Simulation summary

Task: estimate the r²SCAN result for ScMo2GaB4 in Pmmm.
Answer: volume 10.5 Å³ per atom

Q: What does HSE06 give for Li2PO2N in Cmc21?
A: The calculated least direct gap is 7.61 eV.

Q: What does PBEsol give for Hf5Pb3O in P6_3/mcm?
A: The formation energy is -0.61 eV per atom.

Task: estimate the r2SCAN, of the electrons alone, at long wavelengths result for Sc2(CN2)3 in C2/m.
Answer: birefringence 0.792 and refractive index 2.081